Calculated properties

## monoclinic Si₃Sn₂Ge [Cm]
PW91 results
energy of mixing from SiGe and SiSn in the Cm structure: 4.396 meV/atom